Simulation summary

| crystal | symmetry | method | B_0 [GPa] |
|---|---|---|---|
| ScPbO2F | P21/m, no. 11 | DFT (r2SCAN) | 49 |
| Pt3Ti3Ge2Si | P3m1, no. 156 | PET-OMat-S (machine-learned potential) | 159 |